Calculated properties

At the MS0 level, CrRh2Ge [I4/mmm] shows a magnetic moment of 0.0 μ_B/atom.

At the r²SCAN+D3(BJ) level, V2Pt3S4Se6 [P3m1] ((0001) in-plane biaxial strain of +1.5%, no out-of-plane cell relaxation) shows a magnetic moment of 0.2 μ_B/atom.